Computed values

Calculations on Cu2CdSnTeS3 (Cm) with r2SCAN+D3(BJ) yield an energy of mixing from Cu2CdSnTe4 and Cu2CdSnS4 in the I-42m structure of 26.82 meV/atom.